{"formula": "NiV2O6", "sg": "P-1", "case": "(010) surface, ending in 3 O over V, from the bulk band edges", "xc": "HSE06", "ionization energy [eV]": 8.6}
{"formula": "monoclinic double perovskite MoCaSr2O6", "case": "O vacancy defect, crystallographic site 4e at (0.36, 0.23, 0.05), synthesis conditions most favoring the defect", "xc": "r2SCAN with HSE06 band edges", "remark": "further charges may be stable", "defect formation energy at mid-gap [eV]": -1.55}
{"formula": "Zn2SiO4-II", "case": "Li atom occupying a Zn lattice site", "xc": "r2SCAN with HSE06 band edges", "remark": "further charges may be stable", "free-to-bound emission linewidth at 300 K (electron capture in charge state 0) [eV]": 0.74}
{"formula": "Ga2S3", "sg": "Imm2", "case": "Ga antisite on the S site, 4d position, fractional coordinates 0, 0.33, 0.24", "xc": "HSE06", "remark": "further charges may be stable", "charge-state transition level (-/+) referenced to the VBM [eV]": 1.11, "charge-state transition level (-/+) under the CBM [eV]": 1.47}
{"formula": "CoSbS3", "sg": "Pnma", "case": "N atom occupying a S lattice site, Wyckoff 4c, x = 0.28, y = 0.25, z = 0.21", "xc": "HSE06", "acceptor ionization energy (-/0) [eV]": 0.01, "charge-state transition level (-/0) under the CBM [eV]": 1.04}
{"formula": "cubic ZnS", "case": "complex of an Al atom occupying a Zn lattice site and a Cl atom occupying a S lattice site", "xc": "r²SCAN", "remark": "Al_Zn–Cl_S(+2) is lower with its parts further apart; the host may rearrange around Al_Zn–Cl_S(0)", "charge-state transition level (0/2+) referenced to the VBM [eV]": 2.20}
{"formula": "WBaO4-II", "case": "Cl atom occupying an O lattice site, 4e site (0.14, 0.75, 0.71)", "xc": "r2SCAN with HSE06 band edges", "remark": "further charges may be stable", "number of unpaired electrons in the +1 charge state": 0.00, "number of unpaired electrons in the 0 charge state": 1}
{"formula": "InGe6Te8", "sg": "R-3", "xc": "r2SCAN+rVV10", "E_exf [meV/Å²]": 21.0, "exfoliation energy E_exf [meV per atom]": 115, "monolayer DOS at EF [per eV per atom]": 0.83, "monolayer WF [eV]": 5.16, "layer thickness z_max − z_min from atomic coordinates [angstrom]": 3.41}
{"formula": "Ni2CuBi4", "sg": "Cmcm", "xc": "r2SCAN+rVV10", "computed monolayer band gap [eV]": 0.00}
{"formula": "CdMg2S3", "sg": "Fdd2", "case": "N atom occupying a S lattice site, 16b position, fractional coordinates 0.0, 0.25, 0.37, optimal growth conditions for forming the defect", "xc": "r2SCAN with HSE06 band edges", "defect formation energy at mid-gap [eV]": 2.62}
{"formula": "diamond cubic Si", "sg": "Fd-3m", "case": "S on Si's site next to interstitial Si", "xc": "HSE06", "remark": "S_Si–Si_i(0) has rearranged away from the named sites", "E_bind (EF at the VBM, positive = bound) [eV]": 1.45, "E_bind (EF at midgap, positive = bound) [eV]": 3.71, "E_bind (EF at the CBM, positive = bound) [eV]": 4.16, "E_bind (neutral defects, positive = bound) [eV]": 4.21}
{"formula": "HP2-SiS2", "case": "(10-1) surface, Si-terminated, with 4 S beneath", "xc": "r²SCAN", "surface energy σ [J/m2]": 0.5}
{"formula": "GaP0.511Sb0.489", "sg": "F-43m", "case": "disordered solid solution", "xc": "r2SCAN+rVV10", "cell volume per atom [Å³/atom]": 24}
{"formula": "Ba3Si2B6O16", "sg": "P-1", "case": "neutral B vacancy defect, under B-rich conditions, 2i site with fractional coordinates 0.47, 0.3, 0.98", "xc": "r²SCAN", "unrelaxed E_form [eV]": 10.87, "ΔM_net [μ_B]": 1}
{"formula": "SnBeSb2", "sg": "I-42d", "case": "(001) surface, terminated by half a layer of Sb, with BeSn beneath", "xc": "r2SCAN+rVV10", "outward relaxation of surface Sb atoms relative to the slab center [angstrom]": 0.08}
{"formula": "CuYTeS", "sg": "P21/c", "case": "Zr atom occupying an Y lattice site, optimal growth conditions for forming the defect", "xc": "r2SCAN with HSE06 band edges", "defect formation energy at the valence band maximum (q = +1) [eV]": 0.48, "defect formation energy at the valence band maximum (q = 0) [eV]": 1.47, "defect formation energy at the valence band maximum (q = -1) [eV]": 2.80}
{"formula": "Ba2TeSe2", "sg": "I4/mmm", "case": "F atom occupying a Se lattice site", "xc": "r2SCAN+rVV10 with HSE06 band edges", "acceptor ionization energy (-/0) [eV]": 0.95, "charge-state transition level (-/0) under the CBM [eV]": 1.02}
{"formula": "SmBr3", "sg": "Cmcm", "case": "(010) surface, Br-terminated, with 2 Br beneath, from the bulk band edges", "xc": "r2SCAN+rVV10", "remark": "4f levels left out", "E_vac − E_CBM [eV]": 4.0}
{"formula": "monoclinic ZrO2", "case": "complex of an Y atom occupying a Zr lattice site and a F interstitial", "xc": "PBE0", "remark": "Y_Zr–F_i can rearrange into a lower defect; F_i can rearrange into a lower defect", "E_bind (Y(Zr)^{-} + F(i)^{-} ⇌ (Y(Zr)-F(i))^{2-}, positive = bound) [eV]": 0.21}
{"formula": "Zr9S2", "sg": "I41/amd", "case": "(101) surface, ending in ZrS (out of ZrS2) over 2 Zr and, on the other side, ending in S (out of ZrS2) over Zr, Zr, 3 Zr, Zr, 2 Zr, Zr2S2, Zr, 6 Zr, Zr, Zr2S2, 2 Zr, Zr, 3 Zr, Zr, Zr, ZrS2 and 2 Zr", "xc": "r²SCAN", "mean specific surface energy [J/m2]": 1.68, "mean direction-averaged surface stress (tensile positive) [N/m]": 1.9}
{"formula": "Cd4TeSe3", "sg": "Pmm2", "case": "Cd vacancy defect, 1a position (0, 0, 0), optimal growth conditions for forming this defect", "xc": "r2SCAN+rVV10 with HSE06 band edges", "remark": "further charges may be stable", "defect formation energy at the valence band maximum (q = +2) [eV]": 1.70, "defect formation energy at the valence band maximum (q = 0) [eV]": 1.96, "defect formation energy at the valence band maximum (q = -1) [eV]": 2.28, "defect formation energy at the valence band maximum (q = -2) [eV]": 3.06}
{"formula": "GaP", "case": "complex of a Cd atom occupying a Ga lattice site and a Ga vacancy defect", "xc": "HSE06", "remark": "Cd_Ga–v_Ga can rearrange into a lower defect", "net spin magnetic moment ms at defect charge -2 [μ_B]": 0, "net spin magnetic moment ms at defect charge -3 [μ_B]": 1, "net spin magnetic moment ms at defect charge -4 [μ_B]": 0}
{"formula": "HfSrGe2O7", "sg": "C2", "case": "(100) surface, GeO-terminated, with O beneath, from the bulk band edges", "xc": "r²SCAN", "ionization energy [eV]": 8.1}
{"formula": "rhombohedral La2NiMnO6", "sg": "R-3", "case": "(11-20) surface, ending in O over O and O", "xc": "r2SCAN+U", "occupied surface-state energy relative to the VBM [eV]": 0.11, "surface LUMO depth below the bulk conduction band minimum [eV]": 0.41, "half the trace of the surface stress tensor (tensile positive) [N/m]": 1.1}